First-principles data

r²SCAN+rVV10 predicts that a (310)-oriented orthorhombic Mg₂CdS₃ surface (space group Cmc2₁, orthorhombic) has a surface energy per unit area of 0.7 J/m^2. Meep, on r²SCAN predicts that rhombohedral Fe₅Al₄Si (space group R-3m, rhombohedral) (gap: HSE06, wavelength: 365, period: 100, width: 30, height: 150) has a wire-grid polarizer extinction ratio at 365 nm of 19.7 dB and a wire-grid transmission for the passed polarisation at 365 nm of 64 %. r²SCAN, quasi-harmonic to first order predicts that tetragonal CuZn₂AlS₄ (space group I-4, tetragonal) has an α_V/3 at 300 K (r2SCAN) of 7.6 ppm/°C, an average linear thermal expansion coefficient from 300 to 1000 K calculated with r2SCAN of 8.6 ppm/°C, a mode-averaged Grüneisen parameter at 300 K calculated with the r²SCAN functional of 0.972 and an isochoric temperature derivative of pressure at 300 K from r2SCAN of 1.87 MPa/K. phonons at Γ and the response to a field (r²SCAN+rVV10) gives monoclinic bismuth disulfide (BiS₂) (space group C2/m, monoclinic) a relative permittivity ε_r (static, AMSET input) of 53.7 and a ħω_po of 25 meV. r2SCAN meta-GGA gives triclinic K₅Na₃Ta₅Nb₃O₂₄ (space group P1, triclinic) a crystallographic density D_x of 6.02 g/cm^3, a decomposition energy (negative if stable) of 12 meV per atom and a cohesive energy of 6.22 eV atom⁻¹. r2SCAN meta-GGA predicts that trigonal MgZr₅Ru₆ (space group P-3m1, trigonal) (spin-orbit: if heavy) has an electrical resistivity of a square nanowire 8 nm wide at 300 K (r2SCAN, with any SOC correction) of 27.6 μΩ·cm. r2SCAN meta-GGA predicts that a (011)-oriented orthorhombic distrontium silicide surface (space group Pnma, orthorhombic) has a surface energy per unit area of 0.6 J/m^2. r2SCAN meta-GGA gives a (10-14)-oriented rhombohedral Cs₅Bi₂ surface (space group R-3m, rhombohedral) a surface energy per unit area of 0.2 J/m^2. HSE06+D3 predicts that rhombohedral Sb₂TeSe₂ (space group R3m, rhombohedral) (temperature: 300) has a lattice thermal conductivity along the most conductive direction at 300 K from the Boltzmann transport equation with HSE06 of 1.72 W/(m K), a mean phonon thermal conductivity κ_ph at 300 K for isotopically pure material (Boltzmann transport, HSE06) of 1.44 W/(m K), a 4ph share of the total scattering rate of heat-carrying phonons at 300 K (HSE06 phonon BTE) of 8.1 %, a phonon mean free path at which the normalized cumulative κ_L reaches 0.5 (BTE with HSE06, T = 300 K) of 13.6 nm, a BTE-calculated a-axis lattice thermal conductivity κ_L at T = 300 K at the HSE06 level of 1.72 W/(m K) and a κ_lat along the b axis at 300 K from the phonon Boltzmann equation in HSE06 of 1.72 W/(m K). HSE06 hybrid DFT predicts that monoclinic LiCrBr₄ (space group P2/m, monoclinic) has a theoretical band gap of 2.3 eV. r²SCAN+U with independent particles and r²SCAN+U's gap, where absorption reaches 1 per μm gives γ-Fe2SiO4 (space group Fd-3m) (remark: by direct transitions alone, 0.10 eV above the indirect gap) a photon energy at which the absorption coefficient reaches 1 μm⁻¹ of 2.71 eV. Meep, on r²SCAN with the gap of HSE06 predicts that orthorhombic YTiSbO₆ (space group Pna2₁, orthorhombic) has a metalens zone efficiency at 532 nm of 32.2 %. Boltzmann equation in r²SCAN+U gives orthorhombic RaCr₂O₆ (space group Cmcm, orthorhombic) a coherence fraction κ_C/κ_L at 300 K (r2SCAN+U, BTE) of 8.37 % and a mean fractional linewidth ⟨Γ/ω⟩ at T = 300 K from the r2SCAN+U phonon Boltzmann equation of 2.47 %. r2SCAN meta-GGA gives a (10-2)-oriented triclinic Ti₁₁O₁₈ surface (space group P1, triclinic) a surface energy per unit area of 1.2 J/m^2. r²SCAN+rVV10 gives Li2PbGeS4 (space group I-42m) a frequency of the highest optical mode at q = 0 neglecting LO–TO splitting of 394 1/cm, a strongest IR peak wavenumber of 385 1/cm, a ratio of strongest-line to total infrared intensity (I_max/I_tot) of 51 %, an IR intensity of the strongest mode of 1966 km/mol per formula unit and a ΣI_IR/V (all modes) of 23.37 km/mol per Å³. r2SCAN meta-GGA gives orthorhombic SmPdSn (space group Pnma, orthorhombic) a shear modulus of elasticity of 40 GPa and a Young modulus of 104 GPa. r2SCAN meta-GGA predicts that cubic Ho₄Rh₇Ge₆ (space group Im-3m, cubic) has an intraband plasma energy at the r2SCAN level of 2.88 eV, an electron momentum relaxation time at 300 K (Drude model) of 11.5 fs, a temperature coefficient of the phonon-limited resistivity at 300 K of 0.360 % per K, a resistivity anisotropy ρ_max/ρ_min of 1.00 and an electron-phonon resistivity at 300 K along the direction of highest conductivity of 51.44 μΩ·cm. r2SCAN meta-GGA gives orthorhombic Mn₆Co₅Ge (space group Cmmm, orthorhombic) a crystallographic density D_x of 7.96 g/cm^3, a decomposition energy (negative if stable) of 43 meV per atom, a cohesive energy of 4.10 eV atom⁻¹ and a total DOS at the Fermi energy of 0.56 per eV per atom. r2SCAN meta-GGA predicts that tetragonal Sc₂TiN₃ (space group I4/mmm, tetragonal) has a relative width of the superconducting gap distribution on the Fermi surface in r2SCAN, with any spin-orbit coupling correction of 319 %, a clean-limit London penetration depth (r2SCAN, with any spin-orbit correction) of 47 nm, a ξ_0 (clean limit, r2SCAN + any SOC correction) of 506 nm, an electron–phonon coupling constant times mean square phonon energy (r2SCAN, including any spin–orbit correction) of 841 meV² and an Allen-Dynes logarithmic average frequency ω_ln (r2SCAN, any SOC correction included) of 34.7 meV. HSE06 hybrid DFT predicts that zinc-blende boron phosphide (space group F-43m, cubic) has a theoretical band gap of 2.0 eV. Experimentally, it has a band gap of 2.0 eV (zinc blende). r²SCAN with independent particles and HSE06's gap, at long wavelengths predicts that trigonal Al₂V₄O₉ (space group P-3c1, trigonal) has a long-wavelength birefringence in the independent-particle approximation of 0.847 and a long-wavelength refractive index (IPA) of 2.64. r²SCAN, from the optical spectrum predicts that CsCl-type terbium antimonide has an intraband plasma frequency of 3.84 eV. r2SCAN meta-GGA predicts that orthorhombic Ba₂YCu₂CoO₇ (space group Ima2, orthorhombic) has a bulk elastic modulus of 103 GPa. r2SCAN meta-GGA gives a (010)-oriented triclinic Cu₂InAlSe₂S₂ surface (space group P1, triclinic) a surface energy per unit area of 0.5 J/m^2.